Calculated properties

1. amorphous Ga-Zn oxide (Ga:Zn = 1:5), Zn atom (bonded to 4 O at 1.91 to 1.99 Å), defect-free, quenched sample 7: r²SCAN (remark: such values missed their lab check; a learned potential made the glass) ⁶⁷Zn quadrupolar coupling constant C_Q 15.6 MHz, asymmetry parameter of the nuclear quadrupole interaction 0.71
2. amorphous Ga-Zn-O with Ga:Zn = 1:1, Zn atom (bonded to 4 O; 3.63 Å from the defect) at an O vacancy (charge +2; the missing O was bonded to 2 Ga and 1 Zn; nearest metals Ga at 1.9 Å, Zn at 2.0 Å, Ga at 2.7 Å, Ga at 3.3 Å and Zn at 3.4 Å): LAK on r2SCAN geometries (remark: such values missed their lab check; a learned potential made the glass) ⁶⁷Zn quadrupolar coupling constant C_Q -21.4 MHz
3. amorphous Ga-Zn-O with Ga:Zn = 1:2, Zn atom (bonded to 5 O; 3.64 Å from the defect) at an O vacancy holding one H (charge -1; as H on metal; the missing O was bonded to 1 Ga and 3 Zn; nearest metals Zn at 1.7 Å, Ga at 1.9 Å, Zn at 1.9 Å, Zn at 2.0 Å and Zn at 3.5 Å): r²SCAN (remark: such values missed their lab check; a learned potential made the glass; it may ionize in a larger cell; metals trap two of the electrons, and in HSE06 such forms are almost never as stable as charge +1) ⁶⁷Zn quadrupolar coupling constant C_Q 16.5 MHz, asymmetry parameter of the nuclear quadrupole interaction 0.61
4. In-Ga-Zn oxide (amorphous, 1:3:6 metal atomic ratio), Zn atom (bonded to 4 O; 2.86 Å from the defect) at an O vacancy (charge +2; the missing O was bonded to 1 Ga and 2 Zn; nearest metals Zn at 2.3 Å, Zn at 2.4 Å, Zn at 2.9 Å, Ga at 3.0 Å and Ga at 3.1 Å): HSE06 on r2SCAN geometries (remark: such values missed their lab check; a learned potential made the glass; includes a lasting rearrangement of the glass) ⁶⁷Zn quadrupolar coupling constant C_Q 30.6 MHz
5. In-Ga-Zn oxide (amorphous, 1:1:4 metal atomic ratio), Zn atom (bonded to 4 O; 3.79 Å from the defect) at interstitial H (charge +1; as a hydroxyl; nearest metals Zn at 2.3 Å, Ga at 2.4 Å, Zn at 2.5 Å, Ga at 2.6 Å and Zn at 3.1 Å): LAK on r2SCAN geometries (remark: such values missed their lab check; a learned potential made the glass; includes a lasting rearrangement of the glass) ⁶⁷Zn quadrupolar coupling constant C_Q -20.3 MHz
6. In-Ga-Zn oxide (amorphous, 2:1:3 metal atomic ratio), Zn atom (bonded to 4 O at 1.88 to 2.09 Å), defect-free, melt-quenched sample 7: r²SCAN (remark: such values missed their lab check; a learned potential made the glass; the sign means little, as η is near 1) ⁶⁷Zn quadrupolar coupling constant C_Q -23.5 MHz, asymmetry parameter of the nuclear quadrupole interaction 0.90
7. amorphous In-Zn oxide (In:Zn = 1:3), Zn atom (with a share of the trapped electrons; neighbours O at 1.96, 2.06 and 2.08 Å; nearest metal Zn at 2.62 Å; 1.84 Å from the defect) at an O vacancy holding one H (charge -1; as H on metal; the missing O was bonded to 1 In and 3 Zn; nearest metals In at 1.5 Å, Zn at 1.8 Å, Zn at 1.9 Å, Zn at 2.2 Å and In at 3.3 Å): r²SCAN (remark: such values missed their lab check; a learned potential made the glass; it may ionize in a larger cell; metals trap two of the electrons, and in HSE06 such forms are almost never as stable as charge +1) ⁶⁷Zn quadrupolar coupling constant C_Q 13.8 MHz, asymmetry parameter of the nuclear quadrupole interaction 0.66
8. amorphous In-Zn-O with In:Zn = 1:5, Zn atom (bonded to 4 O; 3.45 Å from the defect) at an O vacancy holding two H (charge +2; as one H on metal and a hydroxyl; the missing O was bonded to 4 Zn; nearest metals Zn at 1.9 Å, Zn at 2.0 Å, Zn at 2.2 Å, Zn at 2.4 Å and Zn at 2.7 Å): HSE06 on r2SCAN geometries (remark: such values missed their lab check; a learned potential made the glass; the sign means little, as η is near 1) ⁶⁷Zn quadrupolar coupling constant C_Q 22.2 MHz
9. amorphous In-Zn-O with In:Zn = 1:2, Zn atom (bonded to 4 O; 2.75 Å from the defect) at an O vacancy holding two H (charge +2; as one H on metal and a hydroxyl; the missing O was bonded to 1 In and 3 Zn; nearest metals Zn at 1.7 Å, In at 1.9 Å, Zn at 2.2 Å, Zn at 2.7 Å and In at 3.3 Å): HSE06 on r2SCAN geometries (remark: such values missed their lab check; a learned potential made the glass) ⁶⁷Zn quadrupolar coupling constant C_Q 25.4 MHz
10. In-Ga-Zn oxide (amorphous, 2:3:1 metal atomic ratio), Zn atom (bonded to 4 O at 1.87 to 2.15 Å), defect-free, melt-quenched sample 8: r²SCAN (remark: such values missed their lab check; a learned potential made the glass) ⁶⁷Zn quadrupolar coupling constant C_Q 34.2 MHz, asymmetry parameter of the nuclear quadrupole interaction 0.53
11. amorphous In-Zn-O with In:Zn = 2:1, Zn atom (bonded to 5 O; to 4 O without the defect; 3.02 Å from the defect) at interstitial H (charge +1; as a hydroxyl; nearest metals Zn at 2.4 Å, In at 2.6 Å, In at 2.7 Å, In at 2.7 Å and Zn at 3.0 Å): HSE06 on r2SCAN geometries (remark: such values missed their lab check; a learned potential made the glass; includes a lasting rearrangement of the glass) ⁶⁷Zn quadrupolar coupling constant C_Q -31.5 MHz
12. amorphous Ga-Zn-O with Ga:Zn = 2:1, Zn atom (bonded to 4 O; 4.00 Å from the defect) at interstitial H (charge +1; as a hydroxyl; nearest metals Zn at 2.4 Å, Ga at 2.4 Å, Ga at 2.5 Å, Zn at 2.6 Å and Ga at 2.7 Å): HSE06 on r2SCAN geometries (remark: such values missed their lab check; a learned potential made the glass) ⁶⁷Zn quadrupolar coupling constant C_Q 17.6 MHz